DFT results

R-3 YI3(0001) on Fm-3m CaF2(111); r²SCAN+rVV10 with HSE06 band edges; valence band discontinuity ΔE_v (positive if higher in YI3): 2.78 eV; conduction band discontinuity ΔE_c (positive if higher in YI3): -3.34 eV
Fd-3m C(111) on I-42d CuInS2(101); r²SCAN+rVV10 with HSE06 band edges; valence band discontinuity ΔE_v (positive if higher in C): -0.776 eV; conduction band discontinuity ΔE_c (positive if higher in C): 3.34 eV
film of monoclinic MgGeO3(110) on rhombohedral YI3(0001); r²SCAN+rVV10 with HSE06 band edges; valence band discontinuity ΔE_v (positive if higher in MgGeO3): -1.03 eV; conduction band discontinuity ΔE_c (positive if higher in MgGeO3): 0.172 eV
film of cubic SiC2N4(110) on orthorhombic Ca3GeO(001); r²SCAN+rVV10 with HSE06 band edges; valence band discontinuity ΔE_v (positive if higher in SiC2N4): -3.12 eV; conduction band discontinuity ΔE_c (positive if higher in SiC2N4): 1.83 eV
P63cm YInO3(10-10) on F-43m ZnTe(100); r²SCAN+rVV10 with HSE06 band edges; valence band discontinuity ΔE_v (positive if higher in YInO3): -2.58 eV; conduction band discontinuity ΔE_c (positive if higher in YInO3): -1.04 eV
film of PbFCl-type LaSF(001) on cubic SrTiO3(100); r²SCAN+rVV10 with HSE06 band edges; valence band discontinuity ΔE_v (positive if higher in LaSF): -0.360 eV; conduction band discontinuity ΔE_c (positive if higher in LaSF): -1.34 eV
P21/m ZrSe3(001) on P-3m1 CaZn2As2(0001); r²SCAN+rVV10 with HSE06 band edges; valence band discontinuity ΔE_v (positive if higher in ZrSe3): -0.499 eV; conduction band discontinuity ΔE_c (positive if higher in ZrSe3): -0.766 eV
film of spinel MgSc2S4(110) on anosovite-type Ta3N5(001); r²SCAN+rVV10 with HSE06 band edges; valence band discontinuity ΔE_v (positive if higher in MgSc2S4): -0.582 eV; conduction band discontinuity ΔE_c (positive if higher in MgSc2S4): -0.209 eV
film of rhombohedral RbSmO2(0001) on hexagonal ZnO(10-10); r²SCAN+rVV10 with HSE06 band edges (remark: 4f levels left out); valence band discontinuity ΔE_v (positive if higher in RbSmO2): 1.80 eV; conduction band discontinuity ΔE_c (positive if higher in RbSmO2): 4.16 eV
film of cubic In2O3(100) on hexagonal CdSe(11-20); r²SCAN+rVV10 with HSE06 band edges; valence band discontinuity ΔE_v (positive if higher in In2O3): -1.93 eV; conduction band discontinuity ΔE_c (positive if higher in In2O3): -0.785 eV
film of hexagonal MoS2(0001) on cubic CaS(100); r²SCAN+rVV10 with HSE06 band edges; valence band discontinuity ΔE_v (positive if higher in MoS2): -0.151 eV; conduction band discontinuity ΔE_c (positive if higher in MoS2): -2.10 eV
film of cubic ZnS(110) on TiO2(100) (P42/mnm); r²SCAN+rVV10 with HSE06 band edges; valence band discontinuity ΔE_v (positive if higher in ZnS): 1.81 eV; conduction band discontinuity ΔE_c (positive if higher in ZnS): 1.84 eV